Formula & System & Method & Remark & Result \\
\hline
uncovered, distorted (100) face of TaN in its cubic phase & surface Ta atom (bonded to 5 N, and to O of the adsorbate; 0.6 Å below the adsorbate-free surface's top heavy atom; one of 4 alike) beside intact adsorbed dicobalt hexacarbonyl tert-butylacetylene, adsorbate coverage of 0.65 per nm² & PBEsol ΔSCF on r²SCAN+rVV10 geometries & its lab check passed, but had no case like this; the thin slab distorts; the surface is metastable, as it has a lower form; a lower magnetic state wasn't used; partly dissociated, with a bond stretched by over 18%; the slab is probably too thin, so it may be 0.4 eV off; its calibration, in a metal, may not carry over & Ta 4f7/2 BE (vs. E$_F$, one-point calibration to experiment) 23.88 eV \\
pristine ($\bar{1}$11) facet of m-HfO$_2$ & Ta atom (in F4Ta; bonded to 4 F, and to 3 O of the surface) of reacted TaF5 (split into F4Ta (on Hf and O) and F (on Hf)), adsorbate coverage of 0.76 per nm² & HSE06 ΔSCF on r²SCAN+rVV10 geometries & its lab check passed, but had no case like this; its calibration, in a metal, may not carry over; other products may be lower; less sure for a transition metal in a compound & Ta 4f7/2 binding energy (referenced to the vacuum level of the adsorbate-free surface, calibrated to one measured line) 32.62 eV \\